Calculated properties

r²SCAN+D3(BJ) run on HfZr2S5Se (P3m1) finished: atomic volume = 23.1 Å^3/atom